bare rutile-phase SnO2 (110) substrate, surface Sn atom (bonded to 5 O, and to N of the adsorbate; 1.3 Å below the adsorbate-free surface's top heavy atom) beside reacted HfCp(NMe2)3 (split into C9H17HfN2 (on O) and C2H6N (on Sn)), 0.78 nm⁻² coverage by r2SCAN ΔSCF on r2SCAN+rVV10 geometries (remark: its lab check passed, but had no case like this; its calibration, in a metal, may not carry over; other products may be lower) => Sn 3d5/2 BE (vs. E_vac of the adsorbate-free surface, one-point calibration to experiment) 492.75 eV